Simulation summary

DFT (LDA) gives ordered Pt$_{2}$Ge$_{0.5}$Si$_{0.5}$ in No. 123 an average volume per atom of 15.7 Å³/atom. DFT-PBEsol gives BaCaBO$_{3}$F in No. 174 a lowest zone-center optical phonon frequency (negative if imaginary) of 94.01 cm-1, an ε$_{∞}$ (isotropic average) of 3.007, a direction-averaged n(0) of 1.734 and a birefringence (n$_{e}$ − n$_{o}$) of -0.031. EAM (force field) predicts that Ta2W7 in P-3m1 (remark: without LO-TO splitting) has a highest-frequency Γ mode without LO–TO splitting of 199 cm-1. DD-r2SCANH predicts that Sr$_{2}$ScSbO$_{6}$ in No. 87 (+0.8% biaxial strain in the (110) plane) has a theoretical band gap of 6.75 eV. PET-OMAD-S (machine-learned potential) gives HfAuGa in No. 216 a compression modulus of 134 GPa. AM05 gives Cs$_{6}$Ag$_{3}$AuI$_{2}$ in No. 107 a directionally averaged hole effective mass (harmonic mean) of 0.244 m0 and an E$_{mix}$ (ref. Cs$_{3}$Au$_{2}$I and Cs$_{3}$Ag$_{2}$I, both P4/mmm) of 1.658 meV/atom. DFT-PBEsol predicts that ordered Ta$_{0.5}$Nb$_{0.5}$N in No. 174 has a lowest zone-center optical phonon frequency (negative if imaginary) of 166.3 cm-1, a basal-plane ρ$_{e}$-ph at 300 K of 16.79 uOhm cm, a c-axis electron-phonon resistivity at 300 K of 15.52 uOhm cm, an e-ph coupling constant of 0.132 and an electronic mean free path at T = 300 K of 25.41 nm. MS0 gives RbSiH2 in C2 an average volume per atom of 24.7 Å³/atom.